1. formation of [Mn(NH3)3(OH)(H2O)]⁺(aq) from [Mn(NH3)3(H2O)3]²⁺(aq) with release of H⁺ and H2O into solution: LC-ωPBE-D3(BJ)/SMD//B3LYP-D4 with no outer waters and a literature proton hydration energy (remark: the same calculation in ωB97M-V/SMD missed its lab check; the method's mean absolute error on like measurements is 4.1 log units) pKa value at 25 °C 12.2
2. amorphous multicomponent oxide with In, Ga and Zn cations in a mole ratio of 3:1:1, In atom (with a share of the trapped electrons; neighbours O at 2.15, 2.19, 2.27 and 2.31 Å; nearest metal In at 2.78 Å; 1.77 Å from the defect) at an O vacancy holding one H (charge -1; as H on metal; the missing O was bonded to 3 In; nearest metals In at 1.8 Å, In at 2.0 Å, In at 2.5 Å, Zn at 2.6 Å and In at 3.6 Å): LAK on r2SCAN geometries (remark: such values missed their lab check, which had only other elements; a learned potential made the glass; metals trap two of the electrons, and in HSE06 such forms are almost never as stable as charge +1) C_Q(¹¹⁵In) -225 MHz, asymmetry parameter η of the electric field gradient tensor 0.57
3. a-SiO2 slab with 4.1 surface OH per nm², reaction O-[C4H12NSi]* + RuCp2 → O-Ru(C5H5)* + [C4H12NSi]C5H5 (RuCp2 = bis(cyclopentadienyl)ruthenium) at a full inhibitor layer of bis(dimethylamino)dimethylsilane (bound by SiMe2(NMe2)2 + H* → SiC4H12N* + C2H7N; 2.1 per nm²), 1.45 nm² cell: HSE06-D3(BJ)//r2SCAN+rVV10 (remark: not checked against measurements; one patch of a glass that a learned potential made; the slab has a lower form) ΔE, separated reactants → adsorbed products 3.33 eV, overall reaction energy, separated reactants to separated products 3.72 eV
4. S substituting for Cu at the coincidence interface of Al-terminated θ-CuAl2(001) with TiN(001), one solute atom per 0.72 nm², matched at 1:4 surface cells, rotated by 0°, TiN strained by 0.3% and 0.3%: DFT-r2SCAN (remark: not checked against measurements; an idealized interface, with no sites tried inside the TiN) free-surface segregation energy from a substitutional site in bulk CuAl2 (negative if bound), solute on the CuAl2 fracture surface -2.41 eV
5. beta-SiC, missing Si atom paired with a N-on-C substitution, 3C polytype, charge 0, spin 3/2, about C3v symmetry, nucleus: C with 3 Si at 1.84 Å, with the most spin, mean of 3 alike: DD-PBE0 on HSE06 geometries (remark: a state with opposed spins is lower; not HSE06's ground state) carbon-13 contact hyperfine coupling 33.2 MHz, axial component b of the carbon-13 hyperfine tensor (A∥ = a + 2b) 21.1 MHz, Voronoi atomic spin population ρ 0.745 electrons
6. amorphous Si3N4 with 4.3 NH2 and 4.3 NH per nm², etch step (*N)SiF3 + HF(g) → *NH + SiF4(g) (HF breaking the last Si-N back bond; once the site has reacted with 2 HF; the site also has a dative bond to *NH2), at the Si that starts bonded to F at 1.61, F at 1.61, F at 1.63, N at 1.73 and N at 2.15 Å, whose 1.73 Å bond breaks, 1.16 nm² cell: r2SCAN+rVV10 (remark: one patch of a glass that a learned potential made; one site of one small amorphous model; the saddle covers only part of the step; the surface is metastable, as it has a lower form) Δμ⊥ per cell (initial surface → TS, outward positive) -0.25 e Å, q_Hirshfeld(reacting Si, TS) 0.50 e, q_Hirshfeld(reacting F, TS) -0.14 e, q_Hirshfeld(reacting H, TS) 0.10 e
7. bare monoclinic ZrO2(-111) slab, etch step F2(g) → F (on 1 O and 1 Zr) + F (on 1 Zr) (F2 breaking its F-F bond), 1.33 nm² cell: r2SCAN+rVV10 (remark: not checked against measurements) energy of the product state with respect to the non-interacting reactants -2.47 eV
8. amorphous multicomponent oxide with In, Ga and Zn cations in a mole ratio of 1:1:2, O atom (of a hydroxyl; neighbours Zn at 1.96 Å (which has 4 O), In at 2.13 Å (5 O); H at 0.979 Å; 0.98 Å from the defect) at interstitial H (charge +1; as a hydroxyl; nearest metals Zn at 2.3 Å, In at 2.5 Å, Zn at 2.6 Å, In at 2.7 Å and Zn at 3.2 Å): HSE06 ΔSCF on r2SCAN geometries (remark: a learned potential made the glass; without the cell's charged background, about 0.2 eV higher per unit of positive charge) ΔBE(O 1s) relative to the O mean in the defect-free film 0.83 eV